zinc-blende germanium carbide by GW (G0W0@LDA) => theoretical smallest direct gap 4.316 eV
CuWO3 (Pm-3m) by DFT (PBE) => bulk modulus 225 GPa
Sb2Cr4O11 (C2/m) by PBE+U => lattice constant a 14.39 Å, lattice constant b 3.783 Å, lattice constant c 9.897 Å, β of the conventional cell 132.0 °
Ga4TeSeS2, sheet, +4% biaxial strain in its plane by r2SCAN meta-GGA => energy relative to the unstrained cell 26.33 meV/atom, mean in-plane stress, positive in tension 3.293 N/m
SnTaS4 (P2/m), on the lattice of TaSnSe4 by DFT-LDA => density of states at the Fermi level 0.493 states/eV per atom
scheelite-type lead tungstate by MS2 (remark: doubtful: it includes the strain energy of another functional's geometry) => formation energy -1.86 eV per atom [lab value: formation enthalpy = -268.1 kcal/mol (stolzite)]
ordered CdS0.5Se0.5 (P3m1) by GW (G0W0@PBE) => theoretical smallest direct gap 1.537 eV
TaIrO4 (P21/c), at 15 GPa by r2SCAN meta-GGA => volume 9.8 Å³ per atom